At the DFT (r2SCAN) level, Y4InGa3 (Pmm2) shows a resistivity times mean free path along worst axis of 40.1 ×10⁻¹⁶ Ω m² and a spin polarisation of current of 33 %.